According to PBEsol, N4 Nb3 Zr1 (space group Pm-3m) has a volume of 10.8 Å³ per atom.
At the HSE06 level, Ti6MoWGe4 (space group C2/m) shows a volume of 15.4 Å³ per atom.
At the rVV10 level, Hf2 Te6 Ti1 (space group P-3m1) shows an energy of formation of -0.71 eV per atom.
According to r2SCAN, ordered Mg0.2Zn0.8Se0.6Te0.4 (space group Cm) (-2% biaxial strain parallel to (001)) has a static permittivity of 9.2.